Simulation summary

reduced-density amorphous InGaZnO4 (ρ = 5.53 g cm⁻³), O atom (bonded to 1 In and 2 Ga; 3.27 Å from the defect) at interstitial H (charge -1; as a hydroxyl; nearest metals Ga at 2.4 Å, Zn at 2.5 Å, In at 3.1 Å, Ga at 3.4 Å and Zn at 3.6 Å)
functional: HSE06 on r2SCAN geometries
remark: such values missed their lab check; a learned potential made the glass; metals trap two of the electrons, and in HSE06 such forms are almost never as stable as charge +1; includes a lasting rearrangement of the glass
¹⁷O quadrupole coupling constant (C_Q): 5.68 MHz